Simulation summary

Calculations on B2 YIr (Pm-3m) with r2SCAN (remark: doubtful) yield an average DOS within approximately ±0.2 eV of the Fermi level of 0.213 states/eV per atom, an average Fermi velocity of 2.310 10⁵ m/s and an orientationally averaged unscreened plasma frequency of 3.089 eV.

Calculations on MoWGe<sub>4</sub> (Cmmm, orthorhombic) with r2SCAN+SOC yield an average DOS within approximately ±0.2 eV of the Fermi level of 0.185 states/eV per atom.

With AM05, we obtain for Sr<sub>2</sub>Ru<sub>4</sub>Ge<sub>2</sub>AsP (Amm2, orthorhombic) (+2% (100) biaxial strain) (remark: doubtful) an average DOS within approximately ±0.2 eV of the Fermi level of 0.452 states/eV per atom.

With HSE06, we obtain for W<sub>2</sub>NbIr (Ama2, orthorhombic) an average DOS within approximately ±0.2 eV of the Fermi level of 0.698 states/eV per atom.

With revTPSS, we obtain for SnGe4 (R3m) (+0.8% uniaxial strain along [0001]) an average DOS within approximately ±0.2 eV of the Fermi level of 0.051 states/eV per atom.

Calculations on Ta<sub>5</sub>Ru (Cmmm, orthorhombic) (+4.5% uniaxial strain parallel to [100]) with HSE06 yield an average DOS within approximately ±0.2 eV of the Fermi level of 0.617 states/eV per atom, an elastic strain energy of 19.04 meV atom⁻¹ and a uniaxial tensile stress (negative in compression) of 9.133 GPa.

With OFR2, we obtain for TaW<sub>2</sub>C<sub>2</sub> (Immm, orthorhombic) an average DOS within approximately ±0.2 eV of the Fermi level of 0.347 states/eV per atom.

With MS-B86bl, we obtain for ScRhIr<sub>2</sub> (P4/mmm, tetragonal) an average DOS within approximately ±0.2 eV of the Fermi level of 0.969 states/eV per atom and an average Fermi velocity of 4.110 10⁵ m/s.

With LAK, we obtain for TaCuGa<sub>2</sub> (P4/mmm, tetragonal) an average DOS within approximately ±0.2 eV of the Fermi level of 0.205 states/eV per atom and an average Fermi velocity of 7.954 10⁵ m/s.

With PBEsol, we obtain for NbRuSi (P-6m2) (+3% biaxial strain in the (10-10) plane) an average DOS within approximately ±0.2 eV of the Fermi level of 0.576 states/eV per atom, an average Fermi velocity of 4.894 10⁵ m/s, an elastic strain energy of 29.71 meV atom⁻¹ and an average in-plane stress (σ<sub>xx</sub> + σ<sub>yy</sub>)/2 (tensile > 0) of 10.30 GPa.

With rVV10, we obtain for 3R-NbS<sub>2</sub> an average DOS within approximately ±0.2 eV of the Fermi level of 0.995 states/eV per atom and an average Fermi velocity of 2.064 10⁵ m/s.

Calculations on BaLaTe<sub>2</sub> (P4/mmm, tetragonal) with PBEsol yield an average DOS within approximately ±0.2 eV of the Fermi level of 0.462 states/eV per atom, an average Fermi velocity of 5.834 10⁵ m/s, a G<sub>VRH</sub> of 23.09 GPa, a Young's modulus (Voigt–Reuss–Hill average) of 59.26 GPa, a second-order elastic constant C<sub>11</sub> of 74.53 GPa and a second-order elastic constant C<sub>12</sub> of 54.01 GPa.

With HISS, we obtain for T′-La<sub>2</sub>CuO<sub>4</sub> (+1% (110) biaxial strain) an average DOS within approximately ±0.2 eV of the Fermi level of 0.082 states/eV per atom, an elastic strain energy of 2.727 meV atom⁻¹ and an average in-plane stress (σ<sub>xx</sub> + σ<sub>yy</sub>)/2 (tensile > 0) of 3.030 GPa.

Calculations on TaNbWAg<sub>3</sub> (Pm, monoclinic) with BLYP yield an average DOS within approximately ±0.2 eV of the Fermi level of 0.824 states/eV per atom.

Calculations on PdCu<sub>5</sub> (P-62m, hexagonal) (cell parameters taken from PdZn<sub>5</sub>) with PBEsol yield an average DOS within approximately ±0.2 eV of the Fermi level of 0.383 states/eV per atom, an orientationally averaged unscreened plasma frequency of 6.846 eV, an intraband plasma energy for polarisation parallel to the basal plane of 7.008 eV, an unscreened plasma frequency along c of 6.509 eV, a direction-averaged ρλ of 8.562 10⁻¹⁶ Ω m² and a resistivity–mean free path product in the basal plane of 8.147 10⁻¹⁶ Ω m².

With HISS, we obtain for Ca<sub>2</sub>LaAlN (P4/mmm, tetragonal) (cell parameters taken from Ca<sub>2</sub>LaInN) an average DOS within approximately ±0.2 eV of the Fermi level of 0.527 states/eV per atom.

Calculations on CaAl<sub>2</sub>Cu<sub>4</sub> (I4/mmm, tetragonal) with r2SCAN yield an average DOS within approximately ±0.2 eV of the Fermi level of 0.311 states/eV per atom.

Calculations on VS<sub>2</sub> (R-3m, rhombohedral) with r2SCAN+rVV10 (remark: not the ground state; doubtful) yield an average DOS within approximately ±0.2 eV of the Fermi level of 0.734 states/eV per atom and an average Fermi velocity of 3.013 10⁵ m/s.

Calculations on Hg<sub>2</sub>Zn (P-3m1, trigonal) with r2SCAN (remark: doubtful: it relaxed to a cell whose proportions differ from the given one's by over 8%) yield an average DOS within approximately ±0.2 eV of the Fermi level of 0.290 states/eV per atom, an average Fermi velocity of 12.64 10⁵ m/s, a G<sub>VRH</sub> of 4.92 GPa, a Young's modulus (Voigt–Reuss–Hill average) of 14.14 GPa and a Poisson's ratio (Voigt–Reuss–Hill average) of 0.438.

With AM05, we obtain for B3Al2P4As (R3m) an average DOS within approximately ±0.2 eV of the Fermi level of 0.097 states/eV per atom.

With HSE03, we obtain for Co3Cu (I4/mmm) an average DOS within approximately ±0.2 eV of the Fermi level of 0.462 states/eV per atom, a spin polarization around the Fermi energy of -53.32 % and a largest on-site spin moment of 2.138 μB.

With PBEsol, we obtain for SnGe<sub>5</sub>C<sub>2</sub> (R3m, rhombohedral) an average DOS within approximately ±0.2 eV of the Fermi level of 0.106 states/eV per atom, a G<sub>VRH</sub> of 51.81 GPa, a Young's modulus (Voigt–Reuss–Hill average) of 127.5 GPa, a second-order elastic constant C<sub>11</sub> of 144.4 GPa, a second-order elastic constant C<sub>12</sub> of 40.15 GPa and a second-order elastic constant C<sub>13</sub> of 34.44 GPa.

Calculations on Sr2PtZn (R3m) with MS-B86bl yield an average DOS within approximately ±0.2 eV of the Fermi level of 0.601 states/eV per atom and an average Fermi velocity of 4.979 10⁵ m/s.

With HSE06, we obtain for Pt<sub>2</sub>Cu (I4/mmm, tetragonal) an average DOS within approximately ±0.2 eV of the Fermi level of 0.754 states/eV per atom and an average Fermi velocity of 5.148 10⁵ m/s.